{"compound": "MgSc2Si2", "space_group": "P4/mbm, No. 127", "system": "substitutional Y on the Sc site, 1 in 12", "method": "mBEEF", "mean density of states in a window of roughly ±0.4 eV centred on EF [states/eV per atom]": 0.335}
{"compound": "La2H2Cl3I", "space_group": "P3m1, No. 156", "system": "substitutional S on the Cl site (site 2 of 3), 1 in 12", "method": "r2SCAN+D4", "energy of substitution [eV]": 3.2}